First-principles data

[ωB97X-D3(BJ)] gaseous CHF2CF2⁺, singlet, cation of: 1,1,2,2-tetrafluoroethyl radical: minimum bond length d_min(C–F) = 1.238 Å, r_max(C–F) = 1.326 Å, interatomic distance d(C-C) = 1.564 Å, length of the C–H bond = 1.102 Å
[PBEsol on HSE06 geometries] quartz (SiO2) (space group P3_221), vacancy–hydrogen complex (V_Si–H_i), charge 0, spin 1/2, about C1 symmetry, nucleus: Si with 4 O at 1.59 to 1.71 Å, 2.46 Å from the atom with the most spin: ∫(ρ↑ − ρ↓) dV over the atom's Voronoi cell = 0.006 electrons
[transition-state theory on r2SCAN+rVV10] bare Co(0001), reaction HfI4 → HfI3* + I*, 0.84 nm² cell, gas at 10 Pa (remark: this method missed its lab check on sticking probabilities): Arrhenius parameter Ea for the rate constant from the adsorbed state at 250 °C = 0.36 eV, lg(A/s⁻¹) for the forward reaction of the adsorbed reactant, T = 250 °C = 12.1, log10 of the rate constant from the adsorbed state in s⁻¹ at 250 °C = 8.7, log10 of the backward rate constant (s⁻¹) at 250 °C = 9.7, log10(forward TOF / s⁻¹) at 250 °C, without the back reaction = 3.9
[RPBE-D3//r2SCAN+rVV10] H2Se adsorbed on hydroxylated monoclinic HfO2(-111), with 2.3 terminal OH and 2.3 bridging OH per nm², coverage 0.76 per nm², intact (remark: not checked against measurements; at best metastable, as a reacted form is lower in r2SCAN+rVV10): E_ads (negative for stable adsorption) = -0.61 eV
[DFT (PBEsol)] orthorhombic Ba3Sn5 (space group Cmcm), r2SCAN structure, axes b < a < c: ⟨vF⟩ = 3.57 ×10⁵ m/s
[scalar-relativistic MP2] isolated neutral H–Co atom pair, lowest electronic state found, relative to the separate atoms (remark: not checked against measurements): potential energy of interaction with the atoms 0.25 Å apart = 395.1 eV, potential energy of interaction with the atoms 0.3 Å apart = 256.8 eV, potential energy of interaction with the atoms 0.35 Å apart = 171.5 eV, potential energy of interaction with the atoms 0.4 Å apart = 117.3 eV, potential energy of interaction with the atoms 0.45 Å apart = 82.15 eV, potential energy of interaction with the atoms 0.5 Å apart = 58.66 eV
[transition-state theory on ωB97M-V//r2SCAN+rVV10] a-Ta2O5 slab with 4.7 surface OH per nm², reaction HfCl4 → HfCl3* + Cl*, 1.27 nm² cell, gas at 10 Pa (remark: r2SCAN+rVV10 missed its lab check on sticking probabilities; an unconfirmed saddle; one patch of a glass that a learned potential made; the product can fall back, so it assumes a further step that takes 1 s; the slab has a lower form; with estimated vibrations): log10 of the net rate per site in s⁻¹ at 150 °C, ignoring competing reactions = -1.6, log10 of the net rate per site in s⁻¹ at 250 °C, ignoring competing reactions = -1.5, log10 of the net rate per site in s⁻¹ at 350 °C, ignoring competing reactions = -1.4, log10 of the net rate per site in s⁻¹ at 450 °C, ignoring competing reactions = -1.3
[HSE06 on r2SCAN geometries] amorphous In-Ga-Zn oxide (In:Ga:Zn = 1:4:1), O atom (bonded to 3 Ga at 1.83 to 2.16 Å), defect-free, quenched sample 1 (remark: such values missed their lab check; a learned potential made the glass): ¹⁷O quadrupole coupling C_Q (eQV_zz/h) = -4.70 MHz